Computed values

Crystal  Case  Theory  Remark  Lowest defect formation energy over all sites, charge state +1 [eV]  Energy of formation at the most favourable site (charge -1, only the hydride included at -1) [eV]
low-density amorphous InGaZnO$_4$ (mass density 4.75 g/cm³) containing an H_i defect  168-atom model no. 6, E$_F$ = E$_{CBM}$, chemical potential from ½H$_2$  HSE06  a learned potential made the glass; not checked against measurements  -0.96  0.05